Task: estimate the r²SCAN result for ZrMoAl in Cmcm, #63.
Answer: mass density 6.61 g/cm3, atomization energy per atom 5.34 eV/atom and Fermi-level density of states 0.699 per eV per atom

Q: What does r²SCAN give for ScNiSn in Pnma, #62?
A: The mass density is 6.85 g/cm3, the energy above the convex hull of competing phases is -1 meV per atom, the atomization energy per atom is 4.60 eV/atom and the Fermi-level density of states is 0.45 per eV per atom.

Q: What does r²SCAN give for RbZnBr3 in P21, #4?
A: The mass density is 3.39 g/cm3, the energy above the convex hull of competing phases is 7 meV per atom and the atomization energy per atom is 2.70 eV/atom.

Task: estimate the r2SCAN+rVV10 result for La3Pt4Zn4 in Immm, #71.
Answer: mass density 10.95 g/cm3, energy above the convex hull of competing phases -20 meV per atom, atomization energy per atom 4.93 eV/atom and Fermi-level density of states 0.49 per eV per atom

Task: estimate the r²SCAN result for Ag2MgGeO4 in Pc.
Answer: mass density 5.67 g/cm3, energy above the convex hull of competing phases 39 meV per atom and atomization energy per atom 4.32 eV/atom

Q: What does r²SCAN give for ordered Ni3Sn0.5Si0.5 in P4/mmm, #123?
A: The mass density is 9.03 g/cm3, the energy above the convex hull of competing phases is 15 meV per atom, the atomization energy per atom is 4.75 eV/atom and the Fermi-level density of states is 0.48 per eV per atom.

Q: What does r²SCAN give for Ca7Hf12SnO32 in Cm, #8?
A: The mass density is 6.86 g/cm3, the energy above the convex hull of competing phases is 87 meV per atom and the atomization energy per atom is 7.08 eV/atom.

Task: estimate the r2SCANh result for Sr16Y7Bi8RhO48 in P-1, #2.
Answer: mass density 6.52 g/cm3 and energy above the convex hull of competing phases 8 meV per atom

Q: What does r2SCAN+U give for Y2VO5 in C2/c, #15?
A: The mass density is 4.57 g/cm3 and the energy above the convex hull of competing phases is 68 meV per atom.

Task: estimate the r²SCAN result for Ti2ON2 in P1, #1.
Answer: mass density 4.43 g/cm3, energy above the convex hull of competing phases 59 meV per atom and atomization energy per atom 6.49 eV/atom

Q: What does r2SCAN+rVV10 give for InCrO3 in R3c, #161?
A: The mass density is 6.55 g/cm3, the energy above the convex hull of competing phases is 46 meV per atom and the atomization energy per atom is 5.12 eV/atom.

Task: estimate the r²SCAN result for Rb2ZnSnS4 in I-4.
Answer: mass density 3.52 g/cm3, energy above the convex hull of competing phases 29 meV per atom and atomization energy per atom 3.29 eV/atom

Q: What does r²SCAN give for Tl3LaO6 in Ia-3, #206?
A: The mass density is 8.89 g/cm3, the energy above the convex hull of competing phases is 80 meV per atom and the atomization energy per atom is 4.17 eV/atom.

Q: What does DFT-LDA give for Hf8GeTe7Se32 in C2/m, #12?
A: The mass density is 6.92 g/cm3, the energy above the convex hull of competing phases is 67 meV per atom and the Fermi-level density of states is 0.04 per eV per atom.

Task: estimate the r²SCAN result for CaZn2Ga in Amm2, #38.
Answer: mass density 5.28 g/cm3, energy above the convex hull of competing phases 44 meV per atom, atomization energy per atom 2.33 eV/atom and Fermi-level density of states 0.32 per eV per atom

Q: What does r²SCAN give for GaNbO3 in C2/m?
A: The mass density is 4.10 g/cm3, the energy above the convex hull of competing phases is 174 meV per atom and the atomization energy per atom is 5.77 eV/atom.

Q: What does r²SCAN give for Ba2GeTe2Se2 in P21/m, #11?
A: The mass density is 5.19 g/cm3, the energy above the convex hull of competing phases is -11 meV per atom and the atomization energy per atom is 3.96 eV/atom.

Q: What does r2SCAN+rVV10 give for In4GeAs2S in I-4, #82?
A: The mass density is 5.33 g/cm3, the energy above the convex hull of competing phases is 25 meV per atom and the atomization energy per atom is 3.31 eV/atom.

Task: estimate the r²SCAN result for DyReB4 in Pbam, #55.
Answer: mass density 10.51 g/cm3 and Fermi-level density of states 0.25 per eV per atom

Q: What does r2SCAN+rVV10 give for SnSe5 in C2/m, #12?
A: The mass density is 5.61 g/cm3, the energy above the convex hull of competing phases is 102 meV per atom and the atomization energy per atom is 2.95 eV/atom.

Q: What does r²SCAN give for HfZr7V16O56 in R-3, #148?
A: The mass density is 2.97 g/cm3, the energy above the convex hull of competing phases is 0 meV per atom and the atomization energy per atom is 6.40 eV/atom.

Task: estimate the r²SCAN result for Cs2Rb4O in I4/mmm, #139.
Answer: mass density 1.94 g/cm3, energy above the convex hull of competing phases 52 meV per atom, atomization energy per atom 1.47 eV/atom and Fermi-level density of states 0.55 per eV per atom

Task: estimate the r2SCAN+U result for IrVO5 in C2/c.
Answer: mass density 5.86 g/cm3, energy above the convex hull of competing phases 54 meV per atom and Fermi-level density of states 0.11 per eV per atom

Q: What does r²SCAN give for wurtz-stannite Cu2HgSiS4?
A: The mass density is 5.23 g/cm3, the energy above the convex hull of competing phases is -2 meV per atom and the atomization energy per atom is 3.59 eV/atom.
As measured, it has a density of 5.2271 g/cm³ (orthorhombic, X-ray density).

Q: What does r²SCAN give for Na7Sr8Mn8CoH48 in P1?
A: The mass density is 2.91 g/cm3, the energy above the convex hull of competing phases is 40 meV per atom and the atomization energy per atom is 2.61 eV/atom.

Task: estimate the r²SCAN result for La2ZnO4 in Pnma, #62.
Answer: mass density 5.61 g/cm3, energy above the convex hull of competing phases 37 meV per atom and atomization energy per atom 6.01 eV/atom

Q: What does r²SCAN give for RbWOBr4 in C2/m, #12?
A: The mass density is 4.93 g/cm3, the energy above the convex hull of competing phases is 17 meV per atom and the atomization energy per atom is 3.77 eV/atom.

Q: What does r²SCAN give for Y2CoGe6 in Cmmm?
A: The mass density is 6.47 g/cm3, the atomization energy per atom is 4.49 eV/atom and the Fermi-level density of states is 0.337 per eV per atom.

Q: What does r2SCAN+rVV10 give for NaBa2IO6 in Fm-3m, #225?
A: The mass density is 6.06 g/cm3, the energy above the convex hull of competing phases is -89 meV per atom and the atomization energy per atom is 4.50 eV/atom.

Task: estimate the r2SCAN+rVV10 result for ordered Sb2Se1.5S1.5 in Pmc21, #26.
Answer: mass density 5.26 g/cm3, energy above the convex hull of competing phases 7 meV per atom and atomization energy per atom 3.15 eV/atom

Q: What does r²SCAN give for Ba2BeN2 in I4/mmm, #139?
A: The mass density is 5.06 g/cm3, the energy above the convex hull of competing phases is 23 meV per atom and the atomization energy per atom is 4.35 eV/atom.

Task: estimate the r²SCAN result for MnP-type rhodium monoarsenide.
Answer: mass density 9.47 g/cm3, energy above the convex hull of competing phases 23 meV per atom, atomization energy per atom 4.67 eV/atom and Fermi-level density of states 0.43 per eV per atom
In experiments on it, the density is 9.72 g/cm³ (cherepanovite).